formula & symmetry & system & functional & remark & result \\
\hline
c-boron nitride & - & Si incorporated on the B sublattice next to C incorporated on the N sublattice (Si$_\text{B}$–C$_\text{N}$) & hybrid DFT (HSE06) & shallow levels aren't counted & most positive stable charge state 1 e; lowest stable charge state q$_{min}$ 0 e \\
ZnIn$_4$Ga & #97 & (110) surface plane, outermost layer a half-occupied layer of In, subsurface In & DFT (r2SCAN) & - & out-of-plane displacement of outer indium atoms (positive away from the slab centre) -0.37 Å \\
CaMg$_3$SiN$_4$ & #88 & Sm incorporated on the Ca sublattice (Sm$_\text{Ca}$) & r2SCAN with HSE06 band edges & further charges may be stable; 4f levels left out & (+/0) charge transition level above the VBM 3.18 eV; (+/0) charge transition level below the CBM 0.53 eV \\
Si3N4 & P63/m & H migration by the interstitial mechanism, β-phase, charge -1 & hybrid DFT (HSE06) & - & migration energy barrier along the [0 0 1] direction 0.78 eV \\